BiTi₂Sb₃ [#42] was studied in r2SCAN, where its formation energy from the elements equals -0.35 eV atom⁻¹.
Hg₂Mg₃S₅ [#119] was studied in r2SCAN, where its hole conductivity effective mass (directional harmonic mean) equals 0.603 m_0, its Hill-averaged shear modulus G_H equals 18.19 GPa, its VRH Young's modulus equals 49.54 GPa, its elastic stiffness constant C11 equals 90.90 GPa and its elastic stiffness constant C12 equals 36.72 GPa.
Within LDA, MgHCl [#194] ((112̄0)-plane biaxial strain: +2.25%) is found to have an electron effective mass m* of 0.37 m_0.
Hf3MoC2N2 [R-3m] was studied in PET-OMat-S (machine-learned potential), where its Hill-averaged shear modulus G_H equals 151.9 GPa, its VRH Young's modulus equals 380.9 GPa, its elastic stiffness constant C11 equals 451.4 GPa, its elastic stiffness constant C12 equals 149.5 GPa, its elastic stiffness constant C13 equals 172.7 GPa and its elastic stiffness constant C33 equals 427.3 GPa.
HgNa₂Cs₂Sb₂ [#166] was studied in r2SCAN, where its formation energy from the elements equals -0.47 eV atom⁻¹.
Within PBEsol, Li2CrBr4 [C2/m] (+0.8% biaxial strain in the (010) plane) is found to have a net magnetic moment μ of 0.00 μB/atom.
MnB2 [R-3m] was studied in OFR2, where its density of states within about 0.2 eV of the Fermi energy equals 0.583 states/eV per atom.
Pb₂GaLa₆ [#38] was studied in r2SCAN, where its density equals 7.402 g cm⁻³, its average distance from each atom to its closest neighbor equals 3.269 Å, its a equals 4.923 Å, its cell length b equals 14.42 Å, its c equals 8.327 Å and its average distance from the Ga site to its 8 nearest neighbors equals 3.165 Å.